Computed values

When TaCoAl in Cmmm is calculated with PBEsol, the volume is 13.9 Å³ per atom.
When Pb2SiC in P-6m2 is calculated with MS2 (remark: doubtful: it includes the strain energy of another functional's geometry), the formation energy is 2.22 eV per atom.
When Sc5N4P in R-3m (+1.5% biaxial strain in the (11-20) plane) is calculated with MACE-MPA-0 (machine-learned potential), the volume is 13.0 Å³ per atom.
We ran PBE+D3(BJ) on ordered InGa0.5Al0.5O3 in P-6m2 (under biaxial strain of +3.6% in the (0001) plane) and found that its energy relative to the unstrained cell is 24.02 meV/atom and its mean in-plane stress, positive in tension is 8.471 GPa.